DFT results

CdCsCl2Br (P4/mmm), neutral missing Cl atom, 40-atom cell | HSE06 | computed gap between filled and empty levels: 0.000 eV
SnGa4Sb2Te (I-42m), substitutional Bi on the Te site, 1 in 4 | r2SCAN | computed gap between filled and empty levels: 0.000 eV
In4PAs2Sb (I-4) | r2SCAN | computed gap between filled and empty levels: 0.173 eV
SrAlNbO5 (C2/c), neutral Al vacancy, 32-atom cell | HISS | computed gap between filled and empty levels: 1.196 eV | net spin moment of the cell: 1 μB | largest spin moment on one atom: 0.809 μB
GaIn3As3Sb (Pmm2) | LAK | computed gap between filled and empty levels: 0.135 eV
KRhSe2 (R3m), Mn substituting for Rh, 25% Mn | LDA | computed gap between filled and empty levels: 0.000 eV
RbCuCl3 (rubidium copper trichloride) (C2/c) | PBEsol (remark: doubtful) | computed gap between filled and empty levels: 0.214 eV
KBrF4 (potassium tetrafluoridobromate(III)) (I4/mcm), neutral missing F atom, 24-atom cell | SCAN0 | computed gap between filled and empty levels: 3.976 eV | net spin moment of the cell: 1 μB | largest spin moment on one atom: 0.449 μB
VNb4O12 (P1), neutral F interstitial, 34-atom cell | HISS | computed gap between filled and empty levels: 3.534 eV | net spin moment of the cell: 1 μB | largest spin moment on one atom: 0.830 μB
W2S3Se (P3m1), neutral H interstitial, 24-atom cell | LDA | computed gap between filled and empty levels: 0.000 eV
SnGe2Si5 (Pmm2), Ga substituting for Ge (site 2 of 2), 1 in 8 | PBEsol | computed gap between filled and empty levels: 0.000 eV
Hg2Cd2SeTe3 (P-4m2), substitutional Ag on the Hg site, 1 in 8 | r2SCAN+D3(BJ)-ATM | computed gap between filled and empty levels: 0.000 eV
CaAs2 (P2_1/m) | r2SCAN | computed gap between filled and empty levels: 0.000 eV
In6Ga2As7Sb (Cm), Ge substituting for In (site 2 of 6), 1 in 18 | HSE06 | computed gap between filled and empty levels: 0.000 eV
Hg2Cd2Se3Te (P3m1) | LDA | computed gap between filled and empty levels: 0.000 eV
wurtz-stannite copper cadmium tin sulphide, substitutional Br on the S site (site 1 of 3), 1 in 16 | HSE06 | computed gap between filled and empty levels: 0.428 eV | net spin moment of the cell: 1 μB | largest spin moment on one atom: 0.183 μB